Calculated properties

crystal  symmetry  system  method  remark  result
CuCd2AlTe4  No. 82  bands: hse06, direction: fastest, kelvin: 300, field: 100, length: 50  ensemble Monte Carlo (on r²SCAN's valleys corrected by HSE06)  -  maximum electron drift velocity 1.40 10⁷ cm/s; field strength at which the electron drift velocity rises to 90% of its maximum 10 kV/cm; threshold field E_th for peak electron velocity 14 kV/cm; percentage fall in electron velocity from its maximum on doubling the field 20 %; drift velocity of electrons in an electric field of 100 kV/cm 0.61 10⁷ cm/s; electron ⟨E⟩ at 100 kV/cm 0.756 eV
In5Al4P9  No. 119  bands: hse06, direction: fastest, kelvin: 300, field: 100, length: 50  ensemble Monte Carlo (on r²SCAN's valleys corrected by HSE06)  -  maximum electron drift velocity 0.89 10⁷ cm/s; field strength at which the electron drift velocity rises to 90% of its maximum 64 kV/cm; percentage fall in electron velocity from its maximum on doubling the field 8 %; drift velocity of electrons in an electric field of 100 kV/cm 0.89 10⁷ cm/s; electron ⟨E⟩ at 100 kV/cm 0.129 eV; average electron velocity over the first 50 nm at 100 kV/cm 0.92 10⁷ cm/s
β-gallium sesquiselenide  -  bands: hse06, direction: fastest, kelvin: 300, field: 100, length: 50  ensemble Monte Carlo (on r²SCAN's valleys corrected by HSE06)  -  maximum electron drift velocity 1.21 10⁷ cm/s; drift velocity of electrons in an electric field of 100 kV/cm 0.92 10⁷ cm/s
MgIn3SnP5  No. 1  bands: r2scan, direction: fastest, kelvin: 300, field: 100, length: 50  Monte Carlo on r²SCAN's valleys  -  maximum electron drift velocity 2.04 10⁷ cm/s; field strength at which the electron drift velocity rises to 90% of its maximum 12 kV/cm; threshold field E_th for peak electron velocity 17 kV/cm; percentage fall in electron velocity from its maximum on doubling the field 33 %; drift velocity of electrons in an electric field of 100 kV/cm 0.76 10⁷ cm/s; electron ⟨E⟩ at 100 kV/cm 0.586 eV
Be5ZnAs2Se3  No. 44  -  ensemble Monte Carlo (on r²SCAN's valleys corrected by HSE06)  with couplings borrowed from higher states, still rising where the simulation ends  maximum electron drift velocity 0.57 10⁷ cm/s
chalcopyrite zinc germanium diarsenide  No. 122  bands: hse06, direction: fastest, kelvin: 300, field: 100, length: 50  ensemble Monte Carlo (on r²SCAN's valleys corrected by HSE06)  -  maximum electron drift velocity 1.48 10⁷ cm/s; field strength at which the electron drift velocity rises to 90% of its maximum 1.2 kV/cm; threshold field E_th for peak electron velocity 1.7 kV/cm; percentage fall in electron velocity from its maximum on doubling the field 29 %; drift velocity of electrons in an electric field of 100 kV/cm 0.57 10⁷ cm/s; electron ⟨E⟩ at 100 kV/cm 0.520 eV
Zn2PI  No. 33  bands: hse06, direction: fastest, kelvin: 300, field: 100, length: 50  ensemble Monte Carlo (on r²SCAN's valleys corrected by HSE06)  -  maximum electron drift velocity 0.60 10⁷ cm/s; field strength at which the electron drift velocity rises to 90% of its maximum 27 kV/cm; percentage fall in electron velocity from its maximum on doubling the field 13 %; drift velocity of electrons in an electric field of 100 kV/cm 0.59 10⁷ cm/s; electron ⟨E⟩ at 100 kV/cm 0.256 eV; average electron velocity over the first 50 nm at 100 kV/cm 0.89 10⁷ cm/s
In3GaP4  Pmn21  bands: hse06, direction: fastest, kelvin: 300, field: 100, length: 50  ensemble Monte Carlo (on r²SCAN's valleys corrected by HSE06)  -  maximum electron drift velocity 1.97 10⁷ cm/s; field strength at which the electron drift velocity rises to 90% of its maximum 9.1 kV/cm; percentage fall in electron velocity from its maximum on doubling the field 16 %; drift velocity of electrons in an electric field of 100 kV/cm 0.97 10⁷ cm/s; electron ⟨E⟩ at 100 kV/cm 0.645 eV; average electron velocity over the first 50 nm at 100 kV/cm 4.40 10⁷ cm/s
MgGeSe3  Pm  bands: hse06, direction: fastest, kelvin: 300, field: 100, length: 50  ensemble Monte Carlo (on r²SCAN's valleys corrected by HSE06)  with couplings borrowed from higher states  maximum electron drift velocity 1.14 10⁷ cm/s; field strength at which the electron drift velocity rises to 90% of its maximum 63 kV/cm; percentage fall in electron velocity from its maximum on doubling the field 14 %; drift velocity of electrons in an electric field of 100 kV/cm 1.14 10⁷ cm/s; electron ⟨E⟩ at 100 kV/cm 0.175 eV; average electron velocity over the first 50 nm at 100 kV/cm 1.28 10⁷ cm/s
Li2Cd3GeTe3Se2S  No. 1  bands: hse06, direction: fastest, kelvin: 300, field: 100, length: 50, deformation: 0.5  ensemble Monte Carlo (on r²SCAN's valleys corrected by HSE06, with an input set by hand)  with an input chosen by hand  maximum electron drift velocity 1.15 10⁷ cm/s; field strength at which the electron drift velocity rises to 90% of its maximum 58 kV/cm; threshold field E_th for peak electron velocity 79 kV/cm; percentage fall in electron velocity from its maximum on doubling the field 25 %; drift velocity of electrons in an electric field of 100 kV/cm 1.09 10⁷ cm/s; electron ⟨E⟩ at 100 kV/cm 0.421 eV
inverse spinel magnesium thioindate  No. 74  bands: hse06, direction: fastest, kelvin: 300, field: 100, length: 50  ensemble Monte Carlo (on r²SCAN's valleys corrected by HSE06)  -  maximum electron drift velocity 1.96 10⁷ cm/s; field strength at which the electron drift velocity rises to 90% of its maximum 52 kV/cm; percentage fall in electron velocity from its maximum on doubling the field 20 %; drift velocity of electrons in an electric field of 100 kV/cm 1.81 10⁷ cm/s; electron ⟨E⟩ at 100 kV/cm 0.505 eV; average electron velocity over the first 50 nm at 100 kV/cm 2.40 10⁷ cm/s
Mg3InAsSe3  R3m  bands: hse06, direction: fastest, kelvin: 300, field: 100, length: 50  ensemble Monte Carlo (on r²SCAN's valleys corrected by HSE06)  -  maximum electron drift velocity 2.18 10⁷ cm/s; field strength at which the electron drift velocity rises to 90% of its maximum 27 kV/cm; average electron velocity over the first 50 nm at 100 kV/cm 3.57 10⁷ cm/s; electron mobility parallel to the electric field (Monte Carlo) 1100 cm² V⁻¹ s⁻¹
CdSiSe2S  No. 20  bands: hse06, direction: fastest, kelvin: 300, field: 100, length: 50, height: 0.22  ensemble Monte Carlo (on r²SCAN's valleys corrected by HSE06, with an input set by hand)  with an input chosen by hand  maximum electron drift velocity 0.89 10⁷ cm/s; field strength at which the electron drift velocity rises to 90% of its maximum 37 kV/cm; threshold field E_th for peak electron velocity 52 kV/cm; percentage fall in electron velocity from its maximum on doubling the field 32 %; drift velocity of electrons in an electric field of 100 kV/cm 0.63 10⁷ cm/s; electron ⟨E⟩ at 100 kV/cm 0.202 eV
LiGaAlAsTe2  No. 36  bands: hse06, direction: fastest, kelvin: 300, field: 100, length: 50  ensemble Monte Carlo (on r²SCAN's valleys corrected by HSE06)  -  maximum electron drift velocity 1.16 10⁷ cm/s; field strength at which the electron drift velocity rises to 90% of its maximum 14 kV/cm; percentage fall in electron velocity from its maximum on doubling the field 15 %; drift velocity of electrons in an electric field of 100 kV/cm 0.94 10⁷ cm/s; electron ⟨E⟩ at 100 kV/cm 0.287 eV; average electron velocity over the first 50 nm at 100 kV/cm 1.47 10⁷ cm/s
AgInGa2As2S2  No. 26  bands: hse06, direction: fastest, kelvin: 300, field: 100, length: 50  ensemble Monte Carlo (on r²SCAN's valleys corrected by HSE06)  -  maximum electron drift velocity 2.18 10⁷ cm/s; field strength at which the electron drift velocity rises to 90% of its maximum 9.8 kV/cm; threshold field E_th for peak electron velocity 14 kV/cm; percentage fall in electron velocity from its maximum on doubling the field 33 %; drift velocity of electrons in an electric field of 100 kV/cm 0.65 10⁷ cm/s; electron ⟨E⟩ at 100 kV/cm 0.822 eV
Na2HgSnS4  No. 82  bands: hse06, direction: fastest, kelvin: 300, field: 100, length: 50  ensemble Monte Carlo (on r²SCAN's valleys corrected by HSE06)  -  maximum electron drift velocity 1.25 10⁷ cm/s; field strength at which the electron drift velocity rises to 90% of its maximum 120 kV/cm; drift velocity of electrons in an electric field of 100 kV/cm 1.01 10⁷ cm/s; electron ⟨E⟩ at 100 kV/cm 0.103 eV; average electron velocity over the first 50 nm at 100 kV/cm 0.95 10⁷ cm/s; electron mobility parallel to the electric field (Monte Carlo) 120 cm² V⁻¹ s⁻¹
MgInAlS4  No. 74  bands: hse06, direction: fastest, kelvin: 300, field: 100, length: 50  ensemble Monte Carlo (on r²SCAN's valleys corrected by HSE06)  -  maximum electron drift velocity 2.27 10⁷ cm/s; field strength at which the electron drift velocity rises to 90% of its maximum 68 kV/cm; threshold field E_th for peak electron velocity 99 kV/cm; percentage fall in electron velocity from its maximum on doubling the field 21 %; drift velocity of electrons in an electric field of 100 kV/cm 2.27 10⁷ cm/s; electron ⟨E⟩ at 100 kV/cm 0.308 eV
germanium disulphide (GeS2)  No. 36  bands: hse06, direction: fastest, kelvin: 300, field: 100, length: 50  ensemble Monte Carlo (on r²SCAN's valleys corrected by HSE06)  with couplings borrowed from higher states  maximum electron drift velocity 1.39 10⁷ cm/s; field strength at which the electron drift velocity rises to 90% of its maximum 85 kV/cm; percentage fall in electron velocity from its maximum on doubling the field 11 %; drift velocity of electrons in an electric field of 100 kV/cm 1.33 10⁷ cm/s; electron ⟨E⟩ at 100 kV/cm 0.118 eV; average electron velocity over the first 50 nm at 100 kV/cm 1.34 10⁷ cm/s
AgHgZnInSeS3  P1  bands: hse06, direction: fastest, kelvin: 300, field: 100, length: 50  ensemble Monte Carlo (on r²SCAN's valleys corrected by HSE06)  -  maximum electron drift velocity 1.85 10⁷ cm/s; field strength at which the electron drift velocity rises to 90% of its maximum 26 kV/cm; threshold field E_th for peak electron velocity 34 kV/cm; percentage fall in electron velocity from its maximum on doubling the field 28 %; drift velocity of electrons in an electric field of 100 kV/cm 1.07 10⁷ cm/s; electron ⟨E⟩ at 100 kV/cm 0.989 eV
ordered Mg0.5Zn0.5S  No. 115  bands: hse06, direction: fastest, kelvin: 300, field: 100, length: 50  ensemble Monte Carlo (on r²SCAN's valleys corrected by HSE06)  -  maximum electron drift velocity 1.83 10⁷ cm/s; field strength at which the electron drift velocity rises to 90% of its maximum 89 kV/cm; threshold field E_th for peak electron velocity 120 kV/cm; percentage fall in electron velocity from its maximum on doubling the field 25 %; drift velocity of electrons in an electric field of 100 kV/cm 1.76 10⁷ cm/s; electron ⟨E⟩ at 100 kV/cm 0.200 eV
Cd2Si3Se4S4  No. 81  bands: hse06, direction: fastest, kelvin: 300, field: 100, length: 50  ensemble Monte Carlo (on r²SCAN's valleys corrected by HSE06)  -  maximum electron drift velocity 1.07 10⁷ cm/s; field strength at which the electron drift velocity rises to 90% of its maximum 120 kV/cm; drift velocity of electrons in an electric field of 100 kV/cm 0.91 10⁷ cm/s; electron ⟨E⟩ at 100 kV/cm 0.089 eV; average electron velocity over the first 50 nm at 100 kV/cm 0.87 10⁷ cm/s; electron mobility parallel to the electric field (Monte Carlo) 140 cm² V⁻¹ s⁻¹
Li2Ge2S5  No. 25  bands: hse06, direction: fastest, kelvin: 300, field: 100, length: 50  ensemble Monte Carlo (on r²SCAN's valleys corrected by HSE06)  with couplings borrowed from higher states  maximum electron drift velocity 1.68 10⁷ cm/s; field strength at which the electron drift velocity rises to 90% of its maximum 170 kV/cm; percentage fall in electron velocity from its maximum on doubling the field 12 %; drift velocity of electrons in an electric field of 100 kV/cm 1.17 10⁷ cm/s; electron ⟨E⟩ at 100 kV/cm 0.059 eV; average electron velocity over the first 50 nm at 100 kV/cm 1.12 10⁷ cm/s